First-principles data

Ca5Y2Te7 (No. 139)
functional: r2SCAN+rVV10
crystal density: 4.89 g/cm3
E_hull (compound itself excluded from the hull): 15 meV atom⁻¹
cohesive energy (E_coh): 4.48 eV atom⁻¹
N(E_F): 0.20 per eV per atom

CsTlTi4V6O24 (P21)
functional: r2SCAN+U
crystal density: 3.63 g/cm3
E_hull (compound itself excluded from the hull): -8 meV atom⁻¹

Mn2Si (No. 189)
functional: r²SCAN
crystal density: 5.86 g/cm3
cohesive energy (E_coh): 4.03 eV atom⁻¹
N(E_F): 0.353 per eV per atom
expt.: Mn2Si (phase not stated): density 6.2 g/cm³ (288 K)

RbTaN2 (No. 122)
functional: r²SCAN
crystal density: 6.22 g/cm3
cohesive energy (E_coh): 5.68 eV atom⁻¹